PBEsol on r²SCAN geometries gives interstitial W (W_i) diffusion in TiTaN2 in #141 (ordered alloy) (remark: not checked against measurements) a migration energy along [100] of 1.30 eV, an Em (3D) of 1.30 eV and a formation energy of the highest transition state for W migration, referenced to bulk W of 11.14 eV.